First-principles data

perovskite O₃RhTb(010), terminated by a half-occupied layer of Rh, with O beneath, from the bulk band edges | HSE (remark: 4f levels left out) | E_vac − E_VBM 6.9 eV